Computed values

paracelsian (BaAl2Si2O8) / r²SCAN / electron mass 3° off the ab-plane normal: 0.46 m_e / conduction-band effective mass along b: 0.49 m_e / electron effective mass in a direction tilted 3 degrees from the a axis: 0.50 m_e
Ti3Sn7O20 (space group Cmmm) / r²SCAN / electron effective mass along c: 1.7 m_e / electron effective mass along a: 2.0 m_e / conduction-band effective mass along b: 2.6 m_e
SnO(SO4) (space group C2/c) / r²SCAN / effective electron mass at 6° to the c direction: 0.49 m_e / mn* at 6° to the bc-plane normal: 0.71 m_e / conduction-band effective mass along b: 0.73 m_e
Ag2Cr2O7 (space group P-1) / r²SCAN / electron m* at 19° relative to [11−1]: 3.7 m_e / electron m* at 16° relative to [101]: 4.0 m_e / electron m* at 15° relative to [1−1−1]: 7.1 m_e
P2Se2O9 (space group Cc) / r²SCAN / electron effective mass in a direction tilted 3 degrees from the a axis: 3.9 m_e / electron mass 3° off the ab-plane normal: 15 m_e
Hg(AsF6)Cl (space group C2) / r²SCAN / electron effective mass along c: 0.22 m_e / conduction-band effective mass along b: 1.1 m_e / electron effective mass perpendicular to the bc plane: 1.4 m_e
Cs2RbGe2Br7 (space group C2/m) / r²SCAN+rVV10 / electron effective mass along a: 0.19 m_e / conduction-band effective mass along b: 0.20 m_e / effective electron mass along c*: 11 m_e
TaO2 (space group P21/c) / r²SCAN / conduction-band effective mass along b: 0.42 m_e / electron effective mass in a direction tilted 18 degrees from the a axis: 0.44 m_e / electron mass 18° off the ab-plane normal: 1.0 m_e
scheelite LuNbO4 / r²SCAN / ab-plane effective electron mass: 2.3 m_e / electron effective mass along c: 10 m_e
MnO(SO4) (space group Pnma) / r²SCAN+U / conduction-band effective mass along b: 0.56 m_e / electron effective mass along c: 3.3 m_e / electron effective mass along a: 8.2 m_e
CsK2InBr4 (space group P2/m) / r²SCAN+rVV10 / conduction-band effective mass along b: 0.50 m_e / effective electron mass at 5° to the c direction: 0.68 m_e / mn* at 5° to the bc-plane normal: 1.2 m_e
Cs2BeBr4 (space group P21/m) / r²SCAN+rVV10 / conduction-band effective mass along b: 0.37 m_e / me* perpendicular to that axis: 0.36 m_e